With r2SCAN+rVV10, we obtain for wurtzite MgO with 8 Be for Mg in 16 formula units (lowest arrangement found, stress-free, space group Pca21) (remark: not checked against measurements; the wurtzite cell's phonons weren't tested) a min. lattice const. of 2.958 Å, a median of the lattice constants a, b and c of 3.185 Å, a longest unit-cell edge of 4.381 Å, a V/f.u. of 17.39 Å3 and a maximum atomic offset with respect to the ideal structure of 0.34 Å. Calculations on (Sc, Li) co-doped anatase TiO$_{2}$ (2 Sc_Ti + 2 Li_i in 8 f.u.) (lowest-energy configuration found, relaxed to zero stress, space group P$\bar{1}$) with r2SCAN+rVV10 (remark: not checked against measurements) yield a min. lattice const. of 3.882 Å, a median of the lattice constants a, b and c of 3.909 Å, a longest unit-cell edge of 9.493 Å, a V/f.u. of 36.01 Å3 and a maximum atomic offset with respect to the ideal structure of 0.31 Å. Calculations on an anatase TiO$_{2}$ supercell of 8 formula units with 1 Sc and 1 P substituting for Ti (lowest-energy configuration found, relaxed to zero stress, space group Cm) with r2SCAN+rVV10 (remark: not checked against measurements) yield a min. lattice const. of 3.618 Å, a median of the lattice constants a, b and c of 3.761 Å, a longest unit-cell edge of 9.940 Å, a V/f.u. of 33.81 Å3 and a maximum atomic offset with respect to the ideal structure of 0.66 Å. With r2SCAN+rVV10, we obtain for anatase-phase TiO$_{2}$ with 1 Sr substituted for Ti and 1 O atom removed in a cell of 8 formula units (most favorable arrangement found, P1 symmetry, no external stress) (remark: not checked against measurements; the anatase cell is probably only metastable; the anatase cell is partly reconstructed) a min. lattice const. of 3.599 Å, a median of the lattice constants a, b and c of 3.808 Å, a longest unit-cell edge of 10.497 Å, a V/f.u. of 35.64 Å3 and a maximum atomic offset with respect to the ideal structure of 1.41 Å. Calculations on α-PbO2-type TiO2 with 2 Ga for Ti and 1 O vacancy in 8 formula units (lowest arrangement found, stress-free, space group P1) with r2SCAN+rVV10 (remark: not checked against measurements; the α-PbO2-type cell's phonons weren't tested) yield a min. lattice const. of 4.516 Å, a median of the lattice constants a, b and c of 4.940 Å, a longest unit-cell edge of 5.477 Å, a V/f.u. of 30.53 Å3 and a maximum atomic offset with respect to the ideal structure of 0.37 Å. Calculations on (B, Ta) co-doped TiO$_{2}$ in the α-PbO$_{2}$ structure (1 B and 1 Ta on Ti sites per 8 f.u.) (most favorable arrangement found, P1 symmetry, no external stress) with r2SCAN+rVV10 (remark: not checked against measurements; the α-PbO2-type cell's phonons weren't tested) yield a min. lattice const. of 4.620 Å, a median of the lattice constants a, b and c of 4.871 Å, a longest unit-cell edge of 5.513 Å, a V/f.u. of 31.01 Å3 and a maximum atomic offset with respect to the ideal structure of 1.15 Å. With r2SCAN+rVV10, we obtain for α-PbO2-type TiO2 with 2 Al for Ti and 2 Cl for O in 8 formula units (lowest arrangement found, stress-free, space group P-1) (remark: not checked against measurements; the α-PbO2-type cell is partly reconstructed; the α-PbO2-type cell's phonons weren't tested) a min. lattice const. of 4.796 Å, a median of the lattice constants a, b and c of 4.950 Å, a longest unit-cell edge of 5.503 Å, a V/f.u. of 32.27 Å3 and a maximum atomic offset with respect to the ideal structure of 0.62 Å. Calculations on α-PbO2-type TiO2 with 1 Y for Ti and 1 P for Ti in 8 formula units (lowest arrangement found, stress-free, space group C2) with r2SCAN+rVV10 (remark: not checked against measurements; the α-PbO2-type cell is partly reconstructed; the α-PbO2-type cell's phonons weren't tested) yield a min. lattice const. of 4.540 Å, a median of the lattice constants a, b and c of 4.881 Å, a longest unit-cell edge of 5.860 Å, a V/f.u. of 32.28 Å3 and a maximum atomic offset with respect to the ideal structure of 0.96 Å. With r2SCAN+rVV10, we obtain for an anatase TiO$_{2}$ supercell of 8 formula units with 4 Al and 4 Sb substituting for Ti (lowest-energy configuration found, relaxed to zero stress, space group P2/c) (remark: not checked against measurements) a min. lattice const. of 3.794 Å, a median of the lattice constants a, b and c of 3.794 Å, a longest unit-cell edge of 9.428 Å, a V/f.u. of 33.93 Å3 and a maximum atomic offset with respect to the ideal structure of 0.08 Å. Calculations on anatase TiO2 (stress-free, space group I41/amd) with r2SCAN+rVV10 (remark: not checked against measurements) yield a min. lattice const. of 3.775 Å, a median of the lattice constants a, b and c of 3.775 Å, a longest unit-cell edge of 9.528 Å, a V/f.u. of 33.94 Å3 and a maximum atomic offset with respect to the ideal structure of 0.00 Å. With r2SCAN+rVV10, we obtain for α-PbO2-type TiO2 with 2 La for Ti and 1 O vacancy in 12 formula units (lowest arrangement found, stress-free, space group P-1) (remark: not checked against measurements; the α-PbO2-type cell is probably only metastable; the α-PbO2-type cell is partly reconstructed; the α-PbO2-type cell's phonons weren't tested) a min. lattice const. of 4.856 Å, a median of the lattice constants a, b and c of 4.907 Å, a longest unit-cell edge of 5.414 Å, a V/f.u. of 32.16 Å3 and a maximum atomic offset with respect to the ideal structure of 1.25 Å. With r2SCAN+rVV10, we obtain for (Y, Ta) co-doped TiO$_{2}$ in the α-PbO$_{2}$ structure (1 Y and 1 Ta on Ti sites per 16 f.u.) (most favorable arrangement found, P1 symmetry, no external stress) (remark: not checked against measurements; the α-PbO2-type cell's phonons weren't tested) a min. lattice const. of 4.599 Å, a median of the lattice constants a, b and c of 4.935 Å, a longest unit-cell edge of 5.527 Å, a V/f.u. of 31.35 Å3 and a maximum atomic offset with respect to the ideal structure of 0.35 Å. With r2SCAN+rVV10, we obtain for (Gd, Ta) co-doped TiO$_{2}$ in the α-PbO$_{2}$ structure (1 Gd and 1 Ta on Ti sites per 8 f.u.) (most favorable arrangement found, P1 symmetry, no external stress) (remark: not checked against measurements; the α-PbO2-type cell is partly reconstructed; the α-PbO2-type cell's phonons weren't tested) a min. lattice const. of 4.645 Å, a median of the lattice constants a, b and c of 4.986 Å, a longest unit-cell edge of 5.430 Å, a V/f.u. of 31.37 Å3 and a maximum atomic offset with respect to the ideal structure of 0.72 Å. With r2SCAN+rVV10, we obtain for PbZrO$_{3}$ with the ilmenite structure (R$\bar{3}$, stress-free) (remark: not checked against measurements; the ilmenite-type cell's phonons weren't tested) a min. lattice const. of 5.569 Å, a median of the lattice constants a, b and c of 5.569 Å, a longest unit-cell edge of 18.302 Å, a V/f.u. of 81.93 Å3 and a maximum atomic offset with respect to the ideal structure of 0.31 Å. Calculations on α-PbO2-type TiO2 with 2 Er for Ti and 1 O vacancy in 12 formula units (lowest arrangement found, stress-free, space group P1) with r2SCAN+rVV10 (remark: not checked against measurements; the α-PbO2-type cell is partly reconstructed; the α-PbO2-type cell's phonons weren't tested) yield a min. lattice const. of 4.640 Å, a median of the lattice constants a, b and c of 5.018 Å, a longest unit-cell edge of 5.561 Å, a V/f.u. of 32.33 Å3 and a maximum atomic offset with respect to the ideal structure of 0.67 Å. Calculations on α-PbO2-type TiO2 with 2 In for Ti and 2 Ta for Ti in 8 formula units (lowest arrangement found, stress-free, space group P-1) with r2SCAN+rVV10 (remark: not checked against measurements; the α-PbO2-type cell's phonons weren't tested) yield a min. lattice const. of 4.664 Å, a median of the lattice constants a, b and c of 5.031 Å, a longest unit-cell edge of 5.665 Å, a V/f.u. of 33.23 Å3 and a maximum atomic offset with respect to the ideal structure of 0.23 Å. Calculations on (Sc, Sb) co-doped TiO$_{2}$ in the α-PbO$_{2}$ structure (2 Sc and 2 Sb on Ti sites per 8 f.u.) (lowest-energy configuration found, relaxed to zero stress, space group C2/c) with r2SCAN+rVV10 (remark: not checked against measurements; the α-PbO2-type cell is partly reconstructed; the α-PbO2-type cell's phonons weren't tested) yield a min. lattice const. of 4.661 Å, a median of the lattice constants a, b and c of 5.016 Å, a longest unit-cell edge of 5.499 Å, a V/f.u. of 32.10 Å3 and a maximum atomic offset with respect to the ideal structure of 0.42 Å. Calculations on anatase TiO2 with 2 Dy for Ti and 1 O vacancy in 8 formula units (lowest arrangement found, stress-free, space group P1) with r2SCAN+rVV10 (remark: not checked against measurements; the anatase cell is probably only metastable; the anatase cell is partly reconstructed) yield a min. lattice const. of 3.589 Å, a median of the lattice constants a, b and c of 3.762 Å, a longest unit-cell edge of 10.633 Å, a V/f.u. of 35.74 Å3 and a maximum atomic offset with respect to the ideal structure of 1.55 Å. With r2SCAN+rVV10, we obtain for KNbO$_{3}$ with the ilmenite structure (R$\bar{3}$, stress-free) (remark: not checked against measurements; the ilmenite-type cell's phonons weren't tested) a min. lattice const. of 5.444 Å, a median of the lattice constants a, b and c of 5.444 Å, a longest unit-cell edge of 17.493 Å, a V/f.u. of 74.83 Å3 and a maximum atomic offset with respect to the ideal structure of 0.27 Å. With r2SCAN+rVV10, we obtain for anatase TiO2 with 1 Zn for Ti and 2 Sb for Ti in 8 formula units (lowest arrangement found, stress-free, space group P2) (remark: not checked against measurements) a min. lattice const. of 3.817 Å, a median of the lattice constants a, b and c of 3.817 Å, a longest unit-cell edge of 9.790 Å, a V/f.u. of 35.66 Å3 and a maximum atomic offset with respect to the ideal structure of 0.16 Å. With r2SCAN+rVV10, we obtain for α-PbO2-type TiO2 with 1 Ga for Ti and 1 P for Ti in 8 formula units (lowest arrangement found, stress-free, space group P1) (remark: not checked against measurements; the α-PbO2-type cell is partly reconstructed; the α-PbO2-type cell's phonons weren't tested) a min. lattice const. of 4.567 Å, a median of the lattice constants a, b and c of 4.900 Å, a longest unit-cell edge of 5.558 Å, a V/f.u. of 31.09 Å3 and a maximum atomic offset with respect to the ideal structure of 1.38 Å. With r2SCAN+rVV10, we obtain for anatase-phase TiO$_{2}$ with 1 Ti replaced by Y and 1 O replaced by Cl in a cell of 8 formula units (lowest-energy configuration found, relaxed to zero stress, space group Cm) (remark: not checked against measurements) a min. lattice const. of 3.849 Å, a median of the lattice constants a, b and c of 3.851 Å, a longest unit-cell edge of 9.984 Å, a V/f.u. of 36.93 Å3 and a maximum atomic offset with respect to the ideal structure of 1.09 Å. Calculations on CaHfO$_{3}$ with the ilmenite structure (R$\bar{3}$, stress-free) with r2SCAN+rVV10 (remark: not checked against measurements; the ilmenite-type cell's phonons weren't tested) yield a min. lattice const. of 5.528 Å, a median of the lattice constants a, b and c of 5.528 Å, a longest unit-cell edge of 15.132 Å, a V/f.u. of 66.74 Å3 and a maximum atomic offset with respect to the ideal structure of 0.06 Å. With r2SCAN+rVV10, we obtain for α-PbO$_{2}$-structured TiO$_{2}$ with 1 Ti replaced by Dy and 1 O replaced by F in a cell of 8 formula units (most favorable arrangement found, P1 symmetry, no external stress) (remark: not checked against measurements; the α-PbO2-type cell is partly reconstructed; the α-PbO2-type cell's phonons weren't tested) a min. lattice const. of 4.660 Å, a median of the lattice constants a, b and c of 4.951 Å, a longest unit-cell edge of 5.550 Å, a V/f.u. of 31.99 Å3 and a maximum atomic offset with respect to the ideal structure of 0.35 Å.